Simulation summary

Q: What does PBEsol give for Cu2ZnSiO4 in P-3m1?
A: The calculated E_gap is 0.00 eV.

Task: estimate the PBEsol result for monoclinic dicopper tin trisulfide ((001) biaxial strain, ε = -2%).
Answer: strain energy per atom 7.297 meV atom⁻¹ and ⟨σ∥⟩ (tension positive) -2.844 GPa